Calculated properties

* orthorhombic As4PY5 [Immm], same cell size and shape as La5PAs4: DFT (r2SCAN) density of electronic states g(E) within roughly 0.2 eV on either side of the Fermi level 0.034 states/eV per atom
* orthorhombic AgTa [Cmme]: DFT (PBEsol) density of electronic states g(E) within roughly 0.2 eV on either side of the Fermi level 0.689 states/eV per atom, average Fermi velocity 4.632 10⁵ m/s, Hill shear modulus 46.11 GPa, E_VRH 126.2 GPa, isotropic Poisson ratio (VRH) 0.368, longitudinal acoustic velocity (polycrystalline average) 3.965 km s⁻¹
* trigonal Co7Ir2Ni [P3m1], at a pressure of 20 GPa: DFT (PBEsol) density of electronic states g(E) within roughly 0.2 eV on either side of the Fermi level 1.112 states/eV per atom, spin polarization around the Fermi energy -5.56 %, max. atomic spin moment ms 1.604 Bohr magnetons
* cubic OTiY3 [Pm-3m], same cell size and shape as Y3ZrO: LAK density of electronic states g(E) within roughly 0.2 eV on either side of the Fermi level 0.769 states/eV per atom, spin polarization around the Fermi energy -31.36 %, max. atomic spin moment ms 1.450 Bohr magnetons
* CdSnS [P3m1], +2.4% biaxial strain in the (0001) plane, other dimensions held: DFT (PBEsol) density of electronic states g(E) within roughly 0.2 eV on either side of the Fermi level 0.327 states/eV per atom, average Fermi velocity 7.145 10⁵ m/s, total energy per atom referenced to zero strain 7.361 meV per atom, average in-plane stress (σxx + σyy)/2 (tensile > 0) 2.136 GPa
* cubic TaZn7 [Fm-3m]: AM05 density of electronic states g(E) within roughly 0.2 eV on either side of the Fermi level 0.257 states/eV per atom
* α′-Ag3In: DFT (r2SCAN) density of electronic states g(E) within roughly 0.2 eV on either side of the Fermi level 0.285 states/eV per atom, average Fermi velocity 13.07 10⁵ m/s
* Zr2NbGe2 [P4/mbm]: MS1 density of electronic states g(E) within roughly 0.2 eV on either side of the Fermi level 0.471 states/eV per atom
* NbSnPtS6 [P3m1], +1.12% shear strain between [1-100] and [11-20]: r²SCAN+rVV10 density of electronic states g(E) within roughly 0.2 eV on either side of the Fermi level 0.257 states/eV per atom, total energy per atom referenced to zero strain 0.482 meV per atom, stress in shear 0.680 GPa
* MoCr4Al [F-43m]: DFT (LDA) density of electronic states g(E) within roughly 0.2 eV on either side of the Fermi level 0.651 states/eV per atom
* trigonal BaHg2P2Sr [P-3m1]: MS-PBEl density of electronic states g(E) within roughly 0.2 eV on either side of the Fermi level 0.549 states/eV per atom
* orthorhombic CoPdRhV [Pmmm]: PBEsol+SOC (remark: doubtful) density of electronic states g(E) within roughly 0.2 eV on either side of the Fermi level 0.689 states/eV per atom, max. atomic spin moment ms 1.092 Bohr magnetons, largest single-atom μ_orb (magnitude) 0.053 Bohr magnetons
* Ir3Co4Rh [P4mm], at 6 GPa: HLE17 density of electronic states g(E) within roughly 0.2 eV on either side of the Fermi level 1.184 states/eV per atom, spin polarization around the Fermi energy -40.20 %, max. atomic spin moment ms 1.939 Bohr magnetons
* tetragonal Pd2Ti [I4/mmm], at a pressure of 10 GPa: SCAN density of electronic states g(E) within roughly 0.2 eV on either side of the Fermi level 0.622 states/eV per atom, average Fermi velocity 3.498 10⁵ m/s
* tetragonal CuFe3Pt4 [P4/mmm]: hybrid DFT (HSE06) density of electronic states g(E) within roughly 0.2 eV on either side of the Fermi level 0.419 states/eV per atom, spin polarization around the Fermi energy -46.05 %, max. atomic spin moment ms 3.538 Bohr magnetons
* orthorhombic Al3Pt5 [Cmmm]: DFT (r2SCAN) density of electronic states g(E) within roughly 0.2 eV on either side of the Fermi level 0.292 states/eV per atom
* BiNiO3 [R-3c]: WC density of electronic states g(E) within roughly 0.2 eV on either side of the Fermi level 0.425 states/eV per atom
* monoclinic CoRh2Se6 [C2/m]: DFT (PBEsol) density of electronic states g(E) within roughly 0.2 eV on either side of the Fermi level 0.299 states/eV per atom
* cubic Ni4VY [F-43m]: DFT (r2SCAN) (remark: not the ground state) density of electronic states g(E) within roughly 0.2 eV on either side of the Fermi level 0.962 states/eV per atom, spin polarization around the Fermi energy 24.07 %, max. atomic spin moment ms 2.371 Bohr magnetons
* corundum-type titanium(III) oxide [R-3c], +3% uniaxial strain parallel to [1-100]: MS2 density of electronic states g(E) within roughly 0.2 eV on either side of the Fermi level 0.266 states/eV per atom
* hexagonal Cu6NbTi2 [P6/mmm], at a pressure of 4.5 GPa: DFT (PBEsol) density of electronic states g(E) within roughly 0.2 eV on either side of the Fermi level 0.518 states/eV per atom
* tetragonal CoRuSi [P4/nmm]: vdW-DF-C09 density of electronic states g(E) within roughly 0.2 eV on either side of the Fermi level 1.357 states/eV per atom, max. atomic spin moment ms 0.001 Bohr magnetons
* LaZnSi2 [P21/m], +0.75% uniaxial strain along [100]: AM05 density of electronic states g(E) within roughly 0.2 eV on either side of the Fermi level 0.364 states/eV per atom
* monoclinic Ga3Ni2Y2 [C2/m], applied [010]–[001] shear of +4.5%: DFT (LDA) density of electronic states g(E) within roughly 0.2 eV on either side of the Fermi level 0.702 states/eV per atom
* hexagonal cobalt disilicide (CoSi2) [P6/mmm]: OFR2 density of electronic states g(E) within roughly 0.2 eV on either side of the Fermi level 0.937 states/eV per atom, average Fermi velocity 3.741 10⁵ m/s, energy relative to the I4/mcm phase 707.3 meV per atom
* orthorhombic GeIr [Pnma]: MVS density of electronic states g(E) within roughly 0.2 eV on either side of the Fermi level 0.494 states/eV per atom
* orthorhombic Ge3PdRu5 [Amm2], same cell size and shape as PdPt5Ge3: SCAN+rVV10 density of electronic states g(E) within roughly 0.2 eV on either side of the Fermi level 0.935 states/eV per atom, spin polarization around the Fermi energy -11.75 %, max. atomic spin moment ms 1.046 Bohr magnetons
* hexagonal AlPdTi [P6_3/mmc]: SG4 density of electronic states g(E) within roughly 0.2 eV on either side of the Fermi level 0.728 states/eV per atom
* trigonal C2CrN2Ti3 [P3m1], same cell size and shape as CrMo3C2N2: DFT (PBEsol) density of electronic states g(E) within roughly 0.2 eV on either side of the Fermi level 0.439 states/eV per atom
* tetragonal Ni2P2Sr [I4/mmm], +2.4% biaxial strain parallel to (110), zero out-of-plane strain: rMS-RPBEl density of electronic states g(E) within roughly 0.2 eV on either side of the Fermi level 0.614 states/eV per atom, total energy per atom referenced to zero strain 8.381 meV per atom, average in-plane stress (σxx + σyy)/2 (tensile > 0) 3.454 GPa
* tetragonal AgAlRhTi [I-4m2]: r²SCAN-L density of electronic states g(E) within roughly 0.2 eV on either side of the Fermi level 0.870 states/eV per atom, average Fermi velocity 2.481 10⁵ m/s
* tetragonal Al4LuNb2 [I4/mmm], +2% equibiaxial strain in (001): DFT (r2SCAN) density of electronic states g(E) within roughly 0.2 eV on either side of the Fermi level 0.479 states/eV per atom, total energy per atom referenced to zero strain 11.76 meV per atom, average in-plane stress (σxx + σyy)/2 (tensile > 0) 4.826 GPa